Simulation summary

Crystal	Space group	Method	Density of states within about 0.4 eV of the Fermi level [states/eV per atom]
RbHg4As3	P4/mmm, No. 123	GGA-PBE	0.381